We ran r2SCAN meta-GGA on Ba2O11Te2V2 (space group P21/m) and found that its nearest neighbours (V–O) is 1.64 Å, its nearest neighbours (Te–O) is 1.84 Å and its nearest neighbours (Ba–O) is 2.66 Å. When Mg3AuSn intermetallic (space group Pmma) is calculated with r2SCAN meta-GGA, the nearest neighbours (Mg–Au) is 2.78 Å and the nearest neighbours (Mg–Sn) is 3.11 Å. We ran r2SCAN meta-GGA on CaMn4P2 (calcium manganese phosphide) (space group Cmmm) and found that its elastic constant (C11) is 147 GPa, its elastic constant (C12) is 55.6 GPa, its elastic constant (C13) is 19.9 GPa, its elastic constant (C22) is 87.8 GPa, its elastic constant (C23) is 39.8 GPa and its elastic constant (C33) is 163 GPa. We ran r2SCAN + spin-orbit coupling on inverse Heusler Fe2RuSi and found that its orbital moments (spins along a, Ru) is 0.002 μB. We ran r2SCAN meta-GGA on VCoNi2 intermetallic (space group P4/mmm) and found that its absorption of a small sphere in water (400 to 700 nm) is 7.4 μm²/μm³ and its absorption of a small sphere in water (700 to 1350 nm) is 2.4 μm²/μm³. When HgGaCl4 (mercury gallium chloride) (space group P-1) is calculated with r2SCAN+rVV10, the elastic constant (C45) is -1.1 GPa, the elastic constant (C46) is -1.2 GPa and the elastic constant (C56) is -1.4 GPa. When Rb3PaTe4 (space group Cmmm) is calculated with r2SCAN+rVV10 shifted to the HSE06 gap, the calculated onset above band gap is 0.40 eV, the onset of direct absorption at 10 per μm is 2.48 eV, the direct absorption at 589 nm is 4.7 per μm and the efficiency of an ideal solar cell 0.5 μm thick by direct absorption is 18.2 %. When CaLaCoO4 (space group I4mm) is calculated with r2SCAN+U, the electrons per atom (filled shells, O 2p) is 5.0 and the band centre from the valence band top (filled shells, O 2p) is -2.37 eV. We ran r2SCAN+U on AgMn3(CO3)4 (space group R32) and found that its formation energy is -1.64 eV per atom. When KNb3O8 (potassium niobium oxide) (space group Pmmn) is calculated with r2SCAN meta-GGA, the electron effective mass is 1.10 electron masses. We ran r2SCAN+U on NiThF6 (nickel thorium fluoride) (space group Fm-3m) and found that its energy above hull is 101 meV/atom, its density is 4.43 g/cm³ and its formation energy with spin-orbit coupling is -3.549 eV/atom. When MnIn2HfO6 (manganese indium hafnium oxide) (space group R3) is calculated with r2SCAN+U, the hole mass (in the ab plane) is 9.7 m_e. When Ag7AlF12 (silver aluminum fluoride) (space group P-1) is calculated with HSE06 hybrid DFT, the calculated band gap is 1.19 eV. We ran r2SCAN meta-GGA on FO8PaS2 (space group P-3m1) and found that its formation energy is -2.19 eV per atom. When B2 PuTe is calculated with r2SCAN+rVV10, the reflectance (450 nm) is 32 %, the reflectance (550 nm) is 31 %, the reflectance (633 nm) is 29 % and the reflectance (650 nm) is 28 %. When Ti3NbMn2 intermetallic (space group P4/mmm) is calculated with r2SCAN meta-GGA, the interband ε2 (0.5 eV) is 60, the interband ε2 (0.75 eV) is 48, the interband ε2 (1 eV) is 37, the interband ε2 (1.25 eV) is 33, the interband ε2 (1.5 eV) is 29 and the interband ε2 (2 eV) is 22.